Simulation summary

Bi₂Sb₂TeSe₅, sheet | DFT-PBEsol | energy of mixing from BiSbTe3 and BiSbSe3 as such sheets: 20.60 meV/atom